{"compound": "AuIn₃", "space_group": "P6₃/mmc, No. 194", "method": "DFT (r2SCAN)", "volume [Å³/atom]": 26.7}
{"compound": "TiVO₄", "space_group": "I4̄m2, No. 119", "system": "at 12 GPa", "method": "DFT (PBEsol)", "lattice constant a [Å]": 3.730, "lattice constant c [Å]": 8.750, "density [g/cm³]": 4.442, "mean distance to the nearest neighbour [Å]": 1.882, "shortest distance from O to its first shell of neighbours [Å]": 1.877, "longest distance from O to its first shell of neighbours [Å]": 1.974}
{"compound": "GeSi₂N₄", "space_group": "Pm, No. 6", "method": "DFT (PBE)", "volume [Å³/atom]": 11.3}
{"compound": "2H-SiGe", "method": "GFN1-xTB (tight binding)", "volume [Å³/atom]": 23.2}